DFT results

Compound & Symmetry & Theory & Calculated lowest direct bandgap [eV] & expt. \\
\hline
barium oxide (BaO) & P6$_3$mc & DD-r²SCANH & 4.782 & BaO (NaCl type, Fm-3m): smallest direct gap = 3.98 eV (single crystal, 2 K, direct gap at X point) \\